First-principles data

According to PBEsol+DMFT, tetragonal vanadium tantalum silicide (VTaSi) (space group P4/nmm, no. 129) (with the lattice vectors of HfTaSi) has a largest lasting magnetic moment of any d shell in the paramagnetic regime of 1.278 μB, a largest instantaneous d-shell magnetic moment of 2.325 μB and a quasiparticle mass enhancement of 2.062.
At the PBEsol+DMFT level, gamma-nickel(II) orthosilicate ((110)-plane biaxial strain: +1.6%, cell clamped out of plane) shows a largest lasting magnetic moment of any d shell in the paramagnetic regime of 1.886 μB and a largest instantaneous d-shell magnetic moment of 1.916 μB.
At the PBEsol+DMFT level, trigonal hafnium niobium indium carbide (HfNbInC) (space group P-3m1, no. 164) shows a largest lasting magnetic moment of any d shell in the paramagnetic regime of 0.069 μB, a largest instantaneous d-shell magnetic moment of 1.703 μB and a quasiparticle mass enhancement of 1.051.
At the PBEsol+DMFT level, CsCl-type CoSi (space group Pm-3m) shows a largest lasting magnetic moment of any d shell in the paramagnetic regime of 0.257 μB, a largest instantaneous d-shell magnetic moment of 1.313 μB and a quasiparticle mass enhancement of 1.444.
At the PBEsol+DMFT level, tetragonal titanium monosilicide (space group P4/mmm, no. 123) shows a largest lasting magnetic moment of any d shell in the paramagnetic regime of 0.063 μB, a largest instantaneous d-shell magnetic moment of 1.615 μB and a quasiparticle mass enhancement of 1.131.
At the PBEsol+DMFT level, tetragonal lanthanum titanium niobium germanide (La<sub>2</sub>TiNbGe<sub>2</sub>) (space group P-4m2, no. 115) ((001) in-plane biaxial strain of +1%) shows a largest lasting magnetic moment of any d shell in the paramagnetic regime of 0.228 μB, a largest instantaneous d-shell magnetic moment of 1.766 μB and a quasiparticle mass enhancement of 1.087.
At the PBEsol+DMFT level, tetragonal silver titanium sulfide (Ag<sub>4</sub>TiS<sub>4</sub>) (space group I-42m, no. 121) shows a largest lasting magnetic moment of any d shell in the paramagnetic regime of 0.033 μB and a largest instantaneous d-shell magnetic moment of 1.518 μB.
At the PBEsol+DMFT level, hexagonal tantalum palladium germanide (TaPdGe) (space group P-6m2, no. 187) shows a largest lasting magnetic moment of any d shell in the paramagnetic regime of 0.017 μB, a largest instantaneous d-shell magnetic moment of 0.799 μB and a quasiparticle mass enhancement of 1.008.
At the PBEsol+DMFT level, PdTeSe (space group Pmn21) shows a largest lasting magnetic moment of any d shell in the paramagnetic regime of 0.046 μB, a largest instantaneous d-shell magnetic moment of 0.831 μB and a quasiparticle mass enhancement of 1.056.
At the PBEsol+DMFT level, trigonal F6 Ni1 Rb1 Sb1 (space group P3, no. 143) shows a largest lasting magnetic moment of any d shell in the paramagnetic regime of 1.932 μB and a largest instantaneous d-shell magnetic moment of 1.949 μB.
At the PBEsol+DMFT level, tetragonal Ta<sub>2</sub>Mn intermetallic (space group I4/mcm, no. 140) shows a largest lasting magnetic moment of any d shell in the paramagnetic regime of 0.661 μB, a largest instantaneous d-shell magnetic moment of 2.083 μB and a quasiparticle mass enhancement of 1.394.
At the PBEsol+DMFT level, tetragonal BaMn<sub>2</sub>Bi<sub>2</sub> intermetallic (space group I4/mmm, no. 139) (under an applied pressure of 2 GPa) shows a largest lasting magnetic moment of any d shell in the paramagnetic regime of 4.684 μB and a largest instantaneous d-shell magnetic moment of 4.721 μB.